DFT results

| Formula | Space group | Theory | Result | experiment |
|---|---|---|---|---|
| α-manganese telluride | P63/mmc | r²SCAN+rVV10 | density 6.30 g/cm³; cohesive energy 3.54 eV/atom | density = 6.14 g/cm³ (α, NiAs type, from older lattice constants, X-ray lattice constants), cohesive energy = 585 kJ/mol, or 3.03 eV per atom (heats of formation) |
| ThIrSe | P4/nmm | r2SCAN meta-GGA | density 12.02 g/cm³; energy above competing phases 116 meV/atom; cohesive energy 6.53 eV/atom; states at Fermi level 0.37 per eV per atom | - |
| CaIn2Sn2 | Cmmm | DFT (PBE) | density 6.19 g/cm³; energy above competing phases 14 meV/atom; cohesive energy 2.86 eV/atom; states at Fermi level 0.56 per eV per atom | - |
| Th2RuZn | Amm2 | r2SCAN meta-GGA | density 11.00 g/cm³; cohesive energy 5.29 eV/atom; states at Fermi level 0.741 per eV per atom | - |
| Rb2TaO3(OH) | Cm | r2SCAN meta-GGA | density 5.85 g/cm³; energy above competing phases 20 meV/atom; cohesive energy 5.20 eV/atom | - |
| La2Y2OsI4 | C2/c | r2SCAN meta-GGA | density 5.66 g/cm³; energy above competing phases 44 meV/atom; cohesive energy 4.43 eV/atom | - |
| CsInBr2Cl | I4/mmm | r²SCAN+rVV10 | density 4.15 g/cm³; energy above competing phases 25 meV/atom; cohesive energy 3.07 eV/atom | - |
| Sc2Sn3S7 | C2/m | r²SCAN+rVV10 | density 3.69 g/cm³; energy above competing phases 70 meV/atom; cohesive energy 4.52 eV/atom | - |
| La2BiN | P4/nmm | r²SCAN+rVV10 | density 7.57 g/cm³; energy above competing phases -47 meV/atom; cohesive energy 5.47 eV/atom; states at Fermi level 0.06 per eV per atom | - |
| SrCu2 | I41/amd | r2SCAN meta-GGA | density 5.40 g/cm³; energy above competing phases 36 meV/atom; cohesive energy 3.23 eV/atom; states at Fermi level 0.41 per eV per atom | - |
| ScCoBN | P4/nmm | r2SCAN meta-GGA | density 5.39 g/cm³; energy above competing phases 75 meV/atom; cohesive energy 6.09 eV/atom; states at Fermi level 0.25 per eV per atom | - |
| KLaMo2O6 | Fm-3m | r2SCAN meta-GGA | density 6.17 g/cm³; energy above competing phases 71 meV/atom; cohesive energy 5.81 eV/atom; states at Fermi level 0.28 per eV per atom | - |
| Na3Ge2Cl7 | P1 | r²SCAN+rVV10 | density 2.46 g/cm³; energy above competing phases 32 meV/atom; cohesive energy 3.25 eV/atom | - |
| NdAgSb2 | P4/nmm | r²SCAN+rVV10 | density 8.11 g/cm³; energy above competing phases -68 meV/atom; states at Fermi level 0.21 per eV per atom | - |
| Al(SeH)Se | Pm | r²SCAN+D4 | density 3.47 g/cm³; energy above competing phases 8 meV/atom | - |
| NaHoTiO4 | P-421m | r2SCAN meta-GGA | density 5.75 g/cm³; energy above competing phases 13 meV/atom | - |